First-principles data

r²SCAN predicts that a (001) film of Tl2ZrBr6 (about 12 Å thick (on the ordered crystal's own axes)) has a conduction band minimum below the vacuum level of 3.9 eV.

r²SCAN gives neutral v_I in a sheet of BaPbI (24-atom cell, from the pure elements) (remark: doubtful) a ΔE_f of 3.2 eV.

PET-OMAD-S (machine-learned potential) gives monoclinic Sr2AlTe4 (space group P21/m, no. 11) an average volume per atom of 32 Å^3/atom.

r2SCAN+SOC predicts that the (010) face of monoclinic Na6CdGe2 (space group C2/m, no. 12) (5.2 Å film) has a specific surface energy of 0.3 J/m2.